| formula | system | theory | remark | log10 of the rate of crossing the barrier in s⁻¹ (from the gas at 1 Torr, per free site, 400 °C) | log10 of the rate of crossing the barrier in s⁻¹ (from the gas at 1 Torr, per free site, 600 °C) | log10 of the rate of crossing the barrier in s⁻¹ (from the gas at 1 Torr, per free site, 800 °C) | log10 of the rate of crossing the barrier in s⁻¹ (from the gas at 1 Torr, per free site, 1000 °C) |
|---|---|---|---|---|---|---|---|
| hydrogen-passivated silicon (110) surface outside the reaction site | reaction SiH3CH3(g) → SiH2CH3* + H* (dissociative adsorption) at two top atoms that surface each other across a trough (bare Si and bare Si), 1.25 nm² cell | transition-state theory on rev-vdW-DF2//r²SCAN+rVV10 | r2SCAN+rVV10 missed its lab check on barriers | 4.0 | 3.5 | 3.2 | 3.1 |